Computed values

elementary step Al(C2H5)3I* → Al(C2H5)2I* + C2H5* on Al3Sc(111) with mixed Al/Sc termination by RPBE//rev-vdW-DF2 (remark: the barrier may be far too high, as the top wasn't joined to the reactant; no saddle, as the path falls straight to the products) → energy of the proposed path's top above the adsorbed reactant 0.65 eV
amorphous In-Zn-O with In:Zn = 5:1, In atom (with a share of the trapped electrons; neighbours O at 2.16, 2.26, 2.28 and 2.29 Å; nearest metal In at 2.86 Å; 1.73 Å from the defect) at an O vacancy with one H 2.1 Å away (charge -1; as H on metal; the missing O was bonded to 3 In; the metals nearest to the vacant site are In at 1.7 Å, In at 1.8 Å, In at 2.2 Å, In at 3.6 Å and In at 3.9 Å) by LAK ΔSCF on r2SCAN geometries (remark: not checked against measurements; a learned potential made the glass; the structure isn't a minimum in HSE06; metals trap two of the electrons, and in HSE06 such forms are almost never as stable as charge +1; without the cell's charged background, about 0.2 eV higher per unit of positive charge) → core-level In 3d binding-energy shift (relative to its element's mean in the defect-free film) 0.09 eV
cluster of 2 Pd atoms on Al(111), most stable of the structures adsorbed flat by r2SCAN+rVV10 → shortest Pd-Pd distance within the cluster 2.84 Å, shortest distance to a surface Al atom 2.37 Å, net Hirshfeld spin moment on the cluster 0.0 μB, adhesion energy against the free cluster frozen in this shape (positive if bound) 8.21 eV
migration of Ru atoms through the bulk rhodium lattice by GGA-PBEsol (remark: the same calculation in r2SCAN missed its lab check; not relaxed in its magnetic state) → migration barrier of the pair of substitutional Ru and a vacancy on Rh sites 2.40 eV
amorphous In-Ga-O with In:Ga = 1:5, Ga atom (bonded to 4 O and 1 H; to 4 O without the defect; 1.63 Å from the defect) at an O vacancy holding one H (charge -1; as H on metal; the missing O was bonded to 3 Ga; nearest metals Ga at 1.6 Å, Ga at 1.8 Å, Ga at 2.5 Å, Ga at 3.4 Å and Ga at 3.6 Å) by HSE06 on r2SCAN geometries (remark: such values missed their lab check; a learned potential made the glass; metals trap two of the electrons, and in HSE06 such forms are almost never as stable as charge +1) → quadrupole coupling C_Q of ⁷¹Ga 13.0 MHz
elementary step TiCl4* → TiCl3* + Cl* on the Al termination of Al3Ti(110) at 17.1 nm⁻² H precoverage, periodic surface cell of 1.4 square nanometres by harmonic transition-state theory on RPBE//rev-vdW-DF2 (remark: the search may have missed a lower arrangement of the layer; may be too fast, as any rise to the separated fragments isn't counted) → log10 of the reaction probability per collision from the gas (300 °C, if the layer doesn't block it) -5.9
AlH3Cl adsorbed on Al-terminated NiAl(100) by optB88-vdW//rev-vdW-DF2 (remark: the same calculation in rev-vdW-DF2 missed its lab check) → formation energy (against Al(s), HCl(g) and H2(g)) -3.59 eV
InGaZnO4 (amorphous, 6.9 surface OH per nm²), N atom (in C5H14NOSn; bonded to 2 C and Sn, and to Ga of the surface) of the adsorbed product of the step O-Sn(iPr)(NMe2)2* + H2O → O-Sn(iPr)(NMe2)(OH)* + HNMe2 (earlier: Sn(iPr)(NMe2)3 binds at O-H and loses NMe2 as HNMe2), adsorbate coverage of 0.86 per nm² by r2SCAN ΔSCF on r2SCAN+rVV10 geometries (remark: not checked against measurements; one small patch, and a learned potential made the glass; the surface is metastable, as it has a lower form; the product may have lower forms) → core-level N 1s binding-energy shift (relative to N bonded to 2 C and Sn in gaseous Sn(iPr)(NMe2)3) 0.59 eV, initial-state part of the N 1s shift (relative to N bonded to 2 C and Sn in gaseous Sn(iPr)(NMe2)3) 1.58 eV, final-state (screening) part of the N 1s shift (relative to N bonded to 2 C and Sn in gaseous Sn(iPr)(NMe2)3) -0.99 eV
the reactant complex of the gas-phase protolysis InF3 + (CH3)2NNH2 → In(CH3N(CH3)NH)F2 + HF, singlet by ωB97X-D3(BJ) → In-F distance (bond that the reaction breaks) 1.97 Å, In-F Mayer bond order (bond that the reaction breaks) 0.76, H-N distance (bond that the reaction breaks) 1.02 Å, H-N Mayer bond order (bond that the reaction breaks) 0.97, In-N distance (bond that the reaction forms) 2.24 Å, In-N Mayer bond order (bond that the reaction forms) 0.44
Co(iPr-dad)2 adsorbed on Co/Si-terminated CoSi(100) precovered with 15.4 Si per nm², 1.56 nm² cell, iPr-dad: 1,4-diisopropyl-1,4-diazabutadiene by optB88-vdW//rev-vdW-DF2 (remark: the same calculation in rev-vdW-DF2 missed its lab check on clean surfaces; the surface itself rearranges; an adsorbed state may be short-lived; the layer is metastable) → adsorption energy (negative if bound) -2.82 eV
amorphous In-Zn-O with In:Zn = 1:5, O atom (neighbours Zn at 1.94 Å (which has 4 O), Zn at 1.95 Å (4 O), Zn at 1.97 Å (3 O), Zn at 2.01 Å (3 O); 2.65 Å from the defect) at an O vacancy (charge 0; the missing O was bonded to 4 Zn; nearest metals Zn at 1.5 Å, Zn at 1.8 Å, Zn at 2.0 Å, Zn at 2.4 Å and Zn at 3.2 Å), 1 eV broadening applied, energy calibrant: measured ZnO peak by r2SCAN with a full core hole (remark: not checked against measurements; a learned potential made the glass) → peak cross-section of the O K-edge absorption (the only peak) 1.09 Mb
gaseous TeMe(NiPr2)⁺, doublet, cation of: (diisopropylamido)(methyl)tellurium by ωB97X-D3(BJ) (remark: the ion is at best metastable) → Te-C distance (center to ligand) 2.100 Å, Te-N distance 1.954 Å, C-Te-N angle 100 degrees
hydroxyl-terminated wurtzite ZnO(0001) with bridging OH at a surface density of 5.6 nm⁻², Zn atom (in C2H5Zn; bonded to C, and to 2 O of the surface) of reacted ZnEt2 (split into C2H5Zn (on O) and C2H5 (on Zn)), adsorbate coverage of 0.92 per nm² by r2SCAN on r2SCAN+rVV10 geometries (remark: the slab has an unscreened polarization field; other products may be lower) → Bader charge of Zn (ground state) 1.04 e, Bader charge of Zn (with the core hole, counting its charge) 1.60 e, adsorbate's gain of Bader electrons with the core hole (which overstates the charge transfer) 0.24
(2×1) Ge(100) with H on every dimer atom, one each, plus 2.3 adsorbed HF per nm², in-plane supercell area: 1.28 nm2 by r2SCAN+rVV10 (remark: a rebuilt layer, which a real surface needn't reach) → number of broken back bonds in the cell 2
MgO, F_{O}-H_{i}, charge 0, C3v symmetry, local vibrational mode: the 2nd highest of 2 by r²SCAN → share of the mode's kinetic energy (on the defect's H) 0.95, share of the mode's kinetic energy (on the defect's F) 0.04, angle of the motion from a ⟨111⟩ direction (for the defect's H) 0 degrees
Zn at the coincidence interface of W(001) with TiN(001), most stable interstitial site, one solute atom per 0.80 nm², matched at 8:9 surface cells, rotated by 45°, TiN strained by -0.2% and -0.2% by r²SCAN (remark: not checked against measurements; an idealized interface, with no sites tried inside the TiN) → segregation energy from a substitutional site in bulk W (negative if bound) -1.86 eV